V₄CrCo (P4/mmm) by HSE → density of states within about 0.2 eV of the Fermi level 0.512 states/eV per atom
FeCo₃Ni₈ (P3̄1m), (101̄0) facet, d_slab = 3.7 Å by PBEsol+SOC → density of states within about 0.2 eV of the Fermi level 1.566 states/eV per atom, largest spin moment on one atom 2.732 μB, largest orbital moment on one atom, in size 0.109 μB
Y₃Sb₂Te (P3̄m1) by HSE → density of states within about 0.2 eV of the Fermi level 0.268 states/eV per atom
Au₅Cu, film with its surfaces parallel to the (010) planes, ~8 Å slab cut parallel to {11-20} of the hexagonal parent structure, with Li occupying the outermost Au sites by r²SCAN → density of states within about 0.2 eV of the Fermi level 0.334 states/eV per atom
Pd₂CuAl (I4/mmm), (100) facet, d_slab = 10.0 Å by r2SCAN+D3(BJ)-ATM → density of states within about 0.2 eV of the Fermi level 0.356 states/eV per atom
Sc3Pt2Sn3 (P-62m), (10-10) surface, 6.4 Å film by GGA-PBEsol → density of states within about 0.2 eV of the Fermi level 0.603 states/eV per atom
Au₃Ga₂Al (Pmmn), (001) facet, d_slab = 5.2 Å by GGA-PBEsol → density of states within about 0.2 eV of the Fermi level 0.351 states/eV per atom
CaIn₃Bi₂ (C2/c), (001) facet, d_slab = 8.9 Å by HSE (remark: doubtful: the cells may differ in a second way, such as a distortion that only some of them made, so their differences needn't come from the stated change) → density of states within about 0.2 eV of the Fermi level 0.249 states/eV per atom
CaZr₄Zn₅ (P4/mmm) by HSEsol → density of states within about 0.2 eV of the Fermi level 0.252 states/eV per atom
Ta₂Ru (I4/mmm) by HISS+SOC → density of states within about 0.2 eV of the Fermi level 0.448 states/eV per atom, mean Fermi velocity 5.517 10⁵ m/s
BaZn₂InSn, film with its surfaces parallel to the (100) planes, ~9 Å thick, indexed on the ordered crystal's axes by SOGGA (remark: doubtful) → density of states within about 0.2 eV of the Fermi level 0.406 states/eV per atom
MgVCo₂ (P4/mmm), (110) facet, d_slab = 8.1 Å by r2SCAN+rVV10 (remark: doubtful) → density of states within about 0.2 eV of the Fermi level 0.735 states/eV per atom, spin polarisation near the Fermi level -29.12 %, largest spin moment on one atom 1.408 μB
Sn₃Te (P4/mmm), (110) facet, d_slab = 6.1 Å by v2-sregTM (remark: doubtful) → density of states within about 0.2 eV of the Fermi level 0.550 states/eV per atom
MgSn₅ (P6̄2m), (101̄0) facet, d_slab = 9.8 Å by GGA-PBEsol → density of states within about 0.2 eV of the Fermi level 0.499 states/eV per atom
WAl (P4/nmm), (110) facet, d_slab = 11.5 Å by r²SCAN → density of states within about 0.2 eV of the Fermi level 0.437 states/eV per atom
ThRh₂B₂C (I4/mmm), (100) facet, d_slab = 7.7 Å by r2SCAN+SOC → density of states within about 0.2 eV of the Fermi level 0.359 states/eV per atom
ZrTaC₂ (P4/nmm) by GGA-PBEsol → density of states within about 0.2 eV of the Fermi level 0.245 states/eV per atom
TaPt2, (001) film, about 10 Å thick by WC → density of states within about 0.2 eV of the Fermi level 0.582 states/eV per atom
LiNi2Si, (110) film, about 10 Å thick, with Cu for the outermost Li by HSE → density of states within about 0.2 eV of the Fermi level 0.389 states/eV per atom
Hf₂TaS₃Se₃ (R3) by r2SCAN+D3(BJ) → density of states within about 0.2 eV of the Fermi level 0.398 states/eV per atom
MgY₂Sc (P4mm), (110) facet, d_slab = 7.4 Å by r2SCAN+D3(BJ)-ATM → density of states within about 0.2 eV of the Fermi level 1.942 states/eV per atom
RhPtNiGa (F4̄3m), (110) facet, d_slab = 6.3 Å by N12 → density of states within about 0.2 eV of the Fermi level 1.118 states/eV per atom, spin polarisation near the Fermi level -42.11 %, largest spin moment on one atom 0.672 μB
LaScIn (P4/nmm), (001) facet, d_slab = 7.8 Å by r²SCAN (remark: doubtful) → density of states within about 0.2 eV of the Fermi level 1.254 states/eV per atom
Ti₂AlC (R3m), (112̄0) facet, d_slab = 4.5 Å by r²SCAN → density of states within about 0.2 eV of the Fermi level 0.839 states/eV per atom
Co₂ZnSn₄ (R3̄m), (101̄1) facet, d_slab = 3.6 Å by HISS (remark: doubtful) → density of states within about 0.2 eV of the Fermi level 0.338 states/eV per atom
LaPd₆Te₂ (I4mm), (100) facet, d_slab = 8.2 Å by BEEF-vdW → density of states within about 0.2 eV of the Fermi level 0.573 states/eV per atom
Y3As2Bi (P-3m1) by r2SCAN+SOC → density of states within about 0.2 eV of the Fermi level 0.170 states/eV per atom
NbMo2Pt (Ama2), (110) surface, 6.1 Å film by GGA-PBEsol → density of states within about 0.2 eV of the Fermi level 1.014 states/eV per atom
BaMgAg (Pnma), (001) facet, d_slab = 17.9 Å by HSE (remark: doubtful) → density of states within about 0.2 eV of the Fermi level 0.615 states/eV per atom
K2NiF4-type Cs₂AgF₄ (I4/mmm), (001) facet, d_slab = 14.4 Å by GGA-PBEsol → density of states within about 0.2 eV of the Fermi level 0.458 states/eV per atom
TaSn₂ (P6₂22), (0001) facet, d_slab = 12.3 Å by HSE → density of states within about 0.2 eV of the Fermi level 0.661 states/eV per atom
RuCoPbO₆ (P312) by HSE → density of states within about 0.2 eV of the Fermi level 0.149 states/eV per atom, spin polarisation near the Fermi level 58.28 %, largest spin moment on one atom 1.049 μB